PBEsol run on Zr3Cl4F2, 2D form, uniaxial strain of +1.5% in the sheet plane, transverse to the shortest primitive vector finished: electron affinity χ = 2.93 eV
HSE06 run on MnSb2Se2Te2, sheet finished: electron affinity χ = 4.37 eV
PBE run on GeBiInTe4, 2D form (remark: doubtful) finished: electron affinity χ = 4.49 eV
PBE run on molybdenum diselenide, 2D form, uniaxial strain of +2.4% in the sheet plane, transverse to the shortest primitive vector finished: electron affinity χ = 4.00 eV
PBE run on WMoS2Te2, sheet (remark: doubtful) finished: electron affinity χ = 4.89 eV
PBEsol run on tin monoselenide, 2D form, biaxial in-plane strain ε = -2% (remark: doubtful: the k-points may have missed a band edge, or a crossing of bands) finished: electron affinity χ = 3.35 eV
PBEsol run on iridium(III) bromide, 2D form finished: electron affinity χ = 3.87 eV
r2SCAN run on InGa5Te5Se, 2D form, biaxial in-plane strain ε = +0.75% (remark: doubtful) finished: electron affinity χ = 3.99 eV
r2SCAN run on BiVBr6, sheet, +3% uniaxial strain along a shortest lattice vector finished: electron affinity χ = 5.81 eV
HSEsol run on zirconium diselenide, 2D form, cell parameters taken from SnSe2 finished: electron affinity χ = 4.97 eV
LDA run on bismuth oxide iodide, 2D form, uniaxial strain εxx = +3%, x ∥ shortest lattice vector finished: electron affinity χ = 5.04 eV
HSE06 run on Ga2SeS, sheet, +2% uniaxial strain along a shortest lattice vector, other dimensions held (remark: doubtful) finished: electron affinity χ = 3.69 eV
PBE run on Bi2Sb4Se3Te6, sheet, +2% biaxial strain in its plane finished: electron affinity χ = 4.75 eV
HSE06@PBE run on H2CdO2, 2D form finished: electron affinity χ = 1.83 eV
PBEsol run on Ga2TeSe, 2D form, uniaxial strain of +2% in the sheet plane, transverse to the shortest primitive vector (remark: doubtful) finished: electron affinity χ = 4.29 eV
r2SCAN run on indium monoselenide, 2D form finished: electron affinity χ = 4.44 eV
HSE06@PBE run on WMoSe4, 2D form, biaxial in-plane strain ε = -2.4% (remark: doubtful: the step to a band edge, which was taken from another method's bands, may not hold here) finished: electron affinity χ = 3.27 eV
BLYP run on In2SeS, sheet, +2.4% biaxial strain in its plane (remark: doubtful) finished: electron affinity χ = 5.16 eV
PBE run on WSeTe, 2D form, biaxial in-plane strain ε = +1.5% (remark: doubtful) finished: electron affinity χ = 3.46 eV
PBE run on As4P3Br3, 2D form, uniaxial strain εxx = +1.2%, x ∥ shortest lattice vector (remark: doubtful) finished: electron affinity χ = 4.61 eV
HSE06 run on Bi2S3, sheet, on the lattice of Bi2Se3 finished: electron affinity χ = 5.58 eV
PBEsol run on Sb2Ge3O9, sheet, +1.5% uniaxial strain in its plane, at right angles to a shortest lattice vector finished: electron affinity χ = 2.39 eV
PBEsol run on GeSSe, 2D form, cell parameters taken from SnSSe (remark: doubtful) finished: electron affinity χ = 5.98 eV
PBE run on AlB3N2P2, 2D form, biaxial in-plane strain ε = +3% (remark: doubtful) finished: electron affinity χ = 3.62 eV
HSE06 run on MoS2, sheet finished: electron affinity χ = 4.24 eV
HSEsol run on Al6Se5S, 2D form, biaxial in-plane strain ε = +2% finished: electron affinity χ = 3.80 eV
r2SCAN run on CdSeMoO6, 2D form finished: electron affinity χ = 5.11 eV
LDA run on HfSSe, 2D form, biaxial in-plane strain ε = -0.5% finished: electron affinity χ = 5.28 eV
PBEsol run on hafnium nitride bromide, 2D form, biaxial in-plane strain ε = +3% finished: electron affinity χ = 4.55 eV
HSE06@PBE run on In3GaS4, 2D form (remark: doubtful) finished: electron affinity χ = 4.16 eV
PBE run on lead selenite, 2D form finished: electron affinity χ = 1.86 eV
RPBE run on ScSbSeTe2, sheet (remark: doubtful) finished: electron affinity χ = 4.69 eV